Calculated properties

Task: estimate the r2SCAN+rVV10 result for Sr,Ta-codoped polar orthorhombic HfO2 (Pca2₁) with 6.25% Sr and 12.5% Ta on the cation sites (stress-free, one quasi-random Hf26Ta4Sr2O64 cell) (remark: not checked against measurements).
Answer: VRH bulk modulus 209 GPa and VRH shear modulus 105 GPa